Computed values

Crystal  Space group  Case  Method  Remark  Result
LiGaMn₂O₆  R3  -  PBEsol+SOC  -  maximum local spin moment 2.748 μ_B; largest absolute orbital contribution to an atom's magnetic moment 0.019 μ_B
BaY₂NiO₅(100)  Immm  thickness t = 3.7 Å  GGA-PBEsol  not the ground state  maximum local spin moment 1.457 μ_B
Sr3Mn2O7  I4/mmm  -  BEEF-vdW  not the ground state  maximum local spin moment 2.628 μ_B
CsInVCl₆(11-20)  P312  thickness t = 9.8 Å  r²SCAN  not the ground state; doubtful: the cell's symmetry or starting geometry may have kept it from a lower structure  maximum local spin moment 2.453 μ_B